Task: estimate the RPBE on rescaled rev-vdW-DF2 geometries result for subsurface H interstitial at the Si-terminated PtSi(011) surface (axes b < a < c, 1.3 H atoms/nm², most stable site up to 2.37 Å deep) (remark: the same calculation in rev-vdW-DF2 missed its lab check on pure metals; a host atom moved far off its site; reference state: run without spin, though it may be magnetic).
Answer: energy referenced to hydrogen adsorbed on the surface 1.55 eV

Task: estimate the BEEF-vdW on rescaled rev-vdW-DF2 geometries result for Ru(0001) with subsurface interstitial H (adsorbate density 15.7 H nm⁻² (9/cell), lowest-energy position of the weakest-bound atom for depths from 2.15 to 4.3 Å, remaining adsorbates on the surface) (remark: the same calculation in rev-vdW-DF2 missed its lab check on pure metals).
Answer: energy referenced to hydrogen adsorbed on the surface 0.80 eV

Task: estimate the r2SCAN+rVV10 on rescaled rev-vdW-DF2 geometries result for Ir(111) with subsurface interstitial H (hydrogen overlayer of 10.3 atoms/nm² (6 per cell), most loosely bound atom at its most stable interstitial site within a depth of 2.15 Å, others left adsorbed) (remark: the same calculation in rev-vdW-DF2 missed its lab check on pure metals; metastable, as a structure with another adatom moved lies lower).
Answer: energy referenced to hydrogen adsorbed on the surface 1.48 eV

Q: What does BEEF-vdW on rescaled rev-vdW-DF2 geometries give for subsurface interstitial H under the Al/Ir-terminated IrAl(110) surface (the most weakly bound atom of an adsorbed layer of 9.8 H atoms/nm² (5 per cell), with the others left on the surface, most stable site 2.15 to 4.3 Å deep) (remark: the same calculation in rev-vdW-DF2 missed its lab check on pure metals)?
A: The energy referenced to hydrogen adsorbed on the surface is 1.76 eV.